First-principles data

1. wurtzite GaN (space group P6_3mc), B interstitial, q = +1, defect density 1×10²⁰ cm⁻³, without phonon-carrier scattering, orientational average: HSE06 (partly with r2SCAN force constants) + T-matrix and Boltzmann transport (remark: the same calculation in r2SCAN missed its lab check on dopants that give free carriers; the defect's scattering is probably a little low) κL (300 K, massless defect, IFC perturbation only) 130 W/m-K
2. wurtzite InN (space group P63mc), Ta on In's site, charge +2, no free-carrier scattering, 1e20 defects/cm³, averaged over directions: PBEsol (partly with r2SCAN force constants) + T-matrix and Boltzmann transport (remark: the same calculation in r2SCAN missed its lab check on dopants that give free carriers; the defect's scattering is probably a little low; from a small supercell, whose images affect the defect strongly; the host's gap nearly or wholly closes in this functional) lattice thermal conductivity at 300 K with defect scattering from force-constant changes only 68.2 W/m-K
3. zincite (ZnO), Br-for-O substitution, q = +1, defect density 1×10²⁰ cm⁻³, without phonon-carrier scattering, orientational average: r2SCAN + T-matrix and Boltzmann transport (remark: this method missed its lab check on dopants that give free carriers; the defect's scattering is probably a little low) 300 K lattice thermal conductivity with phonon MFPs boundary-limited to 20 nm 8.83 W/m-K, 300 K lattice thermal conductivity with phonon MFPs boundary-limited to 100 nm 15.1 W/m-K, 300 K lattice thermal conductivity with phonon MFPs boundary-limited to 1000 nm 22.3 W/m-K
4. wurtzite AlN (space group P6_3mc), Ru interstitial, +2 charge state, excluding phonon scattering by free carriers, isotropic average: HSE06 (partly with r2SCAN force constants) + T-matrix and Boltzmann transport (remark: the same calculation in r2SCAN missed its lab check on dopants that give free carriers; the defect's scattering is probably a little low) lattice thermal conductivity (LTC) with 1 × 10^17 defects/cm^3 at T = 300 K 339 W/m-K, κL at 300 K with 1 × 10¹⁸ defects/cm³ 330 W/m-K, κph (T = 300 K, n_def = 1 × 10¹⁹ cm⁻³) 264 W/m-K, 300 K lattice thermal conductivity at a defect density of 1E20 cm-3 117 W/m-K, lattice thermal conductivity at 300 K for a defect concentration of 1 × 10²¹ cm⁻³ 33.9 W/m-K
5. zinc-blende BP (space group F-43m), W-for-B substitution, zero net charge, N↑ − N↓ = 1: HSE06 (partly with r2SCAN force constants) + T-matrix and Boltzmann transport (remark: the same calculation in r2SCAN missed its lab check; leaves out scattering by the defect's spin or reorientation; rough, as its electronic state depends on the k-points; the force constants are rough) lattice thermal conductivity (LTC) with 1 × 10^17 defects/cm^3 at T = 300 K 526 W/m-K, κL at 300 K with 1 × 10¹⁸ defects/cm³ 476 W/m-K, κph (T = 300 K, n_def = 1 × 10¹⁹ cm⁻³) 313 W/m-K, 300 K lattice thermal conductivity at a defect density of 1E20 cm-3 112 W/m-K
6. zinc-blende ZnTe, Si-for-Zn substitution, neutral, off-site Si, vacancy–interstitial-like, defect concentration 1×10²⁰ cm⁻³: PBEsol (partly with r2SCAN force constants) + T-matrix and Boltzmann transport (remark: the same calculation in r2SCAN missed its lab check) 300 K lattice thermal conductivity with phonon MFPs boundary-limited to 20 nm 2.14 W/m-K, 300 K lattice thermal conductivity with phonon MFPs boundary-limited to 100 nm 3.87 W/m-K, 300 K lattice thermal conductivity with phonon MFPs boundary-limited to 1000 nm 7.21 W/m-K
7. zinc-blende InAs (space group F-43m), V on In's site, neutral, 2 unpaired electrons, 1e20 defects/cm³: PBEsol (partly with r2SCAN force constants) + T-matrix and Boltzmann transport (remark: the same calculation in r2SCAN missed its lab check; leaves out scattering by the defect's spin or reorientation; the host's gap nearly or wholly closes in this functional) lattice thermal conductivity at 300 K with defect scattering from the mass difference only 17.8 W/m-K, lattice thermal conductivity at 300 K with defect scattering from force-constant changes only 16.2 W/m-K
8. ZnInGaO4 (space group R3m), Be on Ga's site, ordered model, charge +1, no free-carrier scattering, 1e20 defects/cm³, averaged over directions: PBEsol (partly with r2SCAN force constants) + T-matrix and Boltzmann transport (remark: the same calculation in r2SCAN missed its lab check on dopants that give free carriers; the real, disordered material conducts heat much less well) lattice thermal conductivity at 300 K with defect scattering from the mass difference only 22.0 W/m-K